Computed values

compound & theory & remark & electronic dielectric constant & static dielectric constant \\
\hline
amorphous 83.2HfO$_{2}$·11.6ZrO$_{2}$·5.3Lu$_{2}$O$_{3}$ & r2SCAN+rVV10 & a learned potential made the glass & 4.36 & 19.4 \\